Simulation summary

[r2SCAN meta-GGA] Ba6Cu3Al2Ga19 (space group C2), middle pair: DOS near EF (about ±0.4 eV) = 0.330 states/eV per atom, pair interaction energy (negative = attractive) = 0.004 eV
[DFT-LDA] Hf2CoNiSi4 (space group Pm, no. 6): DOS near EF (about ±0.4 eV) = 0.352 states/eV per atom
[DFT-LDA] L10 NiCu, Ag atom occupying a Ni lattice site, 1 out of 16: DOS near EF (about ±0.4 eV) = 1.486 states/eV per atom
[HSE06 hybrid DFT] Sn2Pt2S3Se5 (space group P3m1), In substituting for Pt (next to 6 Se), 1 in 6: DOS near EF (about ±0.4 eV) = 0.135 states/eV per atom